1. Sc(TeO3)F in #52: r²SCAN E_f -2.60 eV atom⁻¹
2. TbCo4B in #191: r²SCAN E_f -0.22 eV atom⁻¹